Compound, Symmetry, Theory, Result
cubic Bi₂O₃, Fd3̄m, r²SCAN+rVV10, net magnetic moment μ 0.0 μ_B/atom
monoclinic Sr₂SnSiAs₄, C2/c, r2SCAN meta-GGA, modulus of rigidity (G) 25 GPa; modulus of elasticity 64 GPa
cubic BaIr₄Bi₁₂, Im3̄, r2SCAN meta-GGA, modulus of rigidity (G) 39 GPa; modulus of elasticity 102 GPa
rhombohedral Li₂Mg₉HfW₄O₂₄, R3, a switching path (energies and Berry phases in r²SCAN+U), intrinsic coercive field 45.8 MV/cm